| Compound | Symmetry | System | Method | Remark | Result |
|---|---|---|---|---|---|
| NbVWS8 | Cm, monoclinic | at 3 GPa | DFT (LDA) | - | DOS near E_F (about ±0.4 eV) 0.318 states/eV per atom |
| TaNb7C4N4 | C2, monoclinic | biaxially strained by +2.4% in the (001) plane, cell otherwise fixed | DFT-r2SCAN | - | DOS near E_F (about ±0.4 eV) 0.548 states/eV per atom; elastic strain energy 25.80 meV/atom; average in-plane normal stress (+ tensile, − compressive) 14.75 GPa |
| Al3S4 | Fd-3m, cubic | - | DFT-PBEsol | - | DOS near E_F (about ±0.4 eV) 0.232 states/eV per atom |
| HfZrV2O8 | C222 | - | DFT-PBE | doubtful | DOS near E_F (about ±0.4 eV) 0.444 states/eV per atom; spin polarization near E_F 95.37 % |